First-principles data

MgCdZnTe<sub>3</sub> (Cm, monoclinic), (010) surface, 6.7 Å film | HSE06 | calculated bandgap 2.69 eV
IrRh<sub>4</sub>In<sub>5</sub> (P4/mmm, tetragonal), (101) surface, 12.2 Å film | r2SCAN | surface energy σ 1.86 J m⁻²
GaSF, two-dimensional (2D) nanosheet | r2SCAN (remark: doubtful) | electron affinity χ 3.31 eV
AlHfNbO<sub>6</sub> (P4<sub>2</sub>nm, tetragonal), (100) surface, 4.7 Å film | rMS-RPBEl (remark: doubtful: it includes the strain energy of another functional's geometry) | surface energy σ 0.80 J m⁻²
Sc<sub>3</sub>Co<sub>2</sub>Si<sub>4</sub> (C2/m, monoclinic), (010) surface, 7.8 Å film | HSE06 (remark: doubtful: it includes the strain energy of another functional's geometry) | surface energy σ 2.05 J m⁻²
ordered CdSe<sub>0.6</sub>Te<sub>0.4</sub> (I-4m2, tetragonal) | r2SCAN | V/N 31.3 Å³/atom
Sr<sub>2</sub>Ag<sub>4</sub>GaSn<sub>3</sub> (C222, orthorhombic), Sb substituting for Sn (Sb<sub>Sn</sub>) (4-fold site), 1 in 9 | PBEsol | substitution energy E<sub>sub</sub> -0.12 eV
ordered InP<sub>0.5</sub>As<sub>0.5</sub> (R3, rhombohedral), Ge substituting for As (Ge<sub>As</sub>) (site 1 of 2), 1 in 8 | r2SCAN | calculated energy gap between occupied and unoccupied states 0.000 eV
CoPt<sub>8</sub> (I4/mmm, tetragonal), (100) surface, 4.1 Å film | PBEsol | net magnetic moment μ 0.68 μ_B/atom
W<sub>2</sub>NiP<sub>3</sub> (C2/m, monoclinic), (100) surface, 12.1 Å film | HSE06 | E<sub>vac</sub> − E<sub>F</sub> 4.66 eV
Hf2Zn2Ga (P4/mbm), Hg substituting for Ga, 1 in 6 | BEEF-vdW | mean density of states in a window of roughly ±0.4 eV centred on E<sub>F</sub> 0.473 states/eV per atom
LaRhAl<sub>4</sub>Si<sub>2</sub> (P4/mmm, tetragonal) | SOGGA11 | mean density of states in a window of roughly ±0.4 eV centred on E<sub>F</sub> 0.312 states/eV per atom
Nb<sub>3</sub>Rh<sub>7</sub> (P-1, triclinic) | HSE06 | mean density of states in a window of roughly ±0.4 eV centred on E<sub>F</sub> 0.499 states/eV per atom
InGa<sub>2</sub>BAs<sub>4</sub> (Cm, monoclinic), (010) surface, 5.9 Å film | HSE06 | electron affinity χ 4.77 eV
Co<sub>4</sub>Cu (R-3m, rhombohedral), (10-11) surface, 8.5 Å film | MS-B86bl | net magnetic moment μ 1.43 μ_B/atom
L12 TiAl3 (Pm-3m), Cd substituting for Ti, 1 in 8 | r2SCAN | substitution energy E<sub>sub</sub> 2.95 eV
strontium tellurate (P2/c, monoclinic) | BEEF-vdW | hole eff. mass (directional harmonic avg.) 2.776 m0 | isotropic shear modulus μ (Hill approximation) 28.61 GPa | VRH-averaged elastic modulus E 76.59 GPa | ν<sub>H</sub> 0.338 | aggregate compressional wave velocity V<sub>P</sub> 4.820 km/s
SnGeSSe (P21/m), sheet, 1 layer | rev-vdW-DF2 | calculated min. direct gap 1.246 eV
Li<sub>3</sub>BaTa<sub>4</sub>O<sub>12</sub> (Im-3, cubic), neutral vacant Li site (Va<sub>Li</sub>), 40-atom cell, from the pure elements | MS1 (remark: doubtful: it includes the strain energy of another functional's geometry) | defect formation enthalpy ΔH<sub>f</sub> 1.53 eV
CrCo5 (C2/m) | PBEsol (remark: doubtful; without LO-TO splitting) | top zone-centre optical mode 272 cm-1
CsNaZnS<sub>2</sub>, slab model of the (001) surface, about 8 Å thick (on the ordered crystal's own axes), with Te for the outermost S | BLYP | electron affinity χ 2.43 eV
YbNi<sub>2</sub>Si<sub>2</sub> (I4/mmm, tetragonal), (100) surface, 7.8 Å film | PBEsol (remark: doubtful) | mean density of states in a window of roughly ±0.2 eV centred on E<sub>F</sub> 1.721 states/eV per atom
Ca<sub>3</sub>AuIn<sub>3</sub>Ge<sub>2</sub> (P-62m, hexagonal) | HSE06 | mean density of states in a window of roughly ±0.2 eV centred on E<sub>F</sub> 0.166 states/eV per atom
Sc<sub>4</sub>Pt<sub>2</sub>CuZn (R-3m, rhombohedral), (11-20) surface, 9.2 Å film | PBEsol | E<sub>vac</sub> − E<sub>F</sub> 3.64 eV
Ga<sub>3</sub>As<sub>2</sub>Sb (Cmc2<sub>1</sub>, orthorhombic), (110) surface, 4.0 Å film | HSE06 | calculated min. direct gap 2.473 eV
MgB2F8 (C2/m), sheet, 1 layer | LDA | E<sub>vac</sub> − E<sub>VBM</sub> 10.60 eV
titanium orthosilicate (P-42<sub>1</sub>m, tetragonal), (001) surface, 11.4 Å film | MACE-MPA-0+D3(BJ) (machine-learned potential) | surface energy σ 2.37 J m⁻²
Fr<sub>4</sub>HgAsP (P2<sub>1</sub>/m, monoclinic) | PBEsol (remark: doubtful: it relaxed to a cell whose proportions differ from the given one's by over 8%) | E<sub>mix</sub> (ref. Fr<sub>4</sub>HgP<sub>2</sub> and Fr<sub>4</sub>HgAs<sub>2</sub>, both R-3m) 0.401 meV atom⁻¹
Rh<sub>5</sub>Si<sub>3</sub> (Pbam, orthorhombic), (010) surface, 15.2 Å film | OFR2 | calculated bandgap 0.00 eV
GaAlSe<sub>3</sub> (Cmc2<sub>1</sub>, orthorhombic), two-dimensional (2D) nanosheet, 1 layer | evGW0@r²SCAN | calculated min. direct gap 3.781 eV
TiCu4 (I4/m), (100) surface, 5.8 Å film | r2SCAN | E<sub>vac</sub> − E<sub>F</sub> 4.51 eV
InGaPAs (Cm, monoclinic), Pb substituting for Ga (Pb<sub>Ga</sub>) (site 2 of 2), 12.5% Pb | r2SCAN | cell parameter a 13.64 Å | lattice constant b 4.139 Å | lattice parameter c 7.164 Å | mean dopant-site bond length (CN = 4) 2.765 Å | relative variation of the volume per atom 2.581 %